Crystal & Space group & System & Theory & Remark & Result \\
\hline
Hf$_{2}$CN & R3m & neutral Hf-site vacancy (V$_{\mathrm{Hf}}$) (next to 1 C and 3 N), 28-atom cell & DFT-PBEsol & doubtful: the cell isn't fully relaxed & mean density of states in a window of roughly ±0.4 eV centred on E$_{F}$ 0.237 states/eV per atom \\
HfZr2TaN4 & P-6m2 & neutral Zr-on-Hf antisite, 32-atom cell & DFT-PBEsol & - & mean density of states in a window of roughly ±0.4 eV centred on E$_{F}$ 0.325 states/eV per atom \\
AuAg5Zn6 & Cmmm & - & DFT-PBEsol & - & mean density of states in a window of roughly ±0.4 eV centred on E$_{F}$ 0.240 states/eV per atom \\
Fe$_{8}$Ta$_{3}$Mg & P3m1 & neutral Ta-site vacancy (V$_{\mathrm{Ta}}$) (next to 12 Fe and 4 Ta), 36-atom cell & r2SCAN+rVV10 & - & mean density of states in a window of roughly ±0.4 eV centred on E$_{F}$ 0.671 states/eV per atom; DOS spin polarization near E$_{F}$ -4.04 %; total magnetization of the cell 44.76 Bohr magnetons; largest on-site spin moment 2.441 Bohr magnetons \\